At the level of a mean-field microkinetic model on rev-vdW-DF2 (worse than guessing on published processes), thermal ALD of CoSi2 on Si-terminated CoSi2(111) from Co(iPr-amd)2, then SiH3CH3 (doses: 10 Pa for 2 s then 100 Pa for 10 s, with 5 s purges, iPr-amd: N,N'-diisopropylacetamidinate) (remark: this model missed its lab check; growth from the precursor alone may be false; the precursor already loosens a ligand as it lands; the model has no sink for the precursor's carbon, so any that stays limits growth; saturation is unsure, as dense layers rebuild the surface; unlimited, CVD-like growth from an endless supply of gas, with solid C favoured; not yet steady) shows a net Co gain per ALD cycle at a substrate temperature of 300 °C of 0.83 atoms/nm², a net Si gain per ALD cycle at a substrate temperature of 300 °C of 1.7 atoms/nm², a net Co gain per ALD cycle at a substrate temperature of 400 °C of 2.4 atoms/nm² and a net Si gain per ALD cycle at a substrate temperature of 400 °C of 4.8 atoms/nm².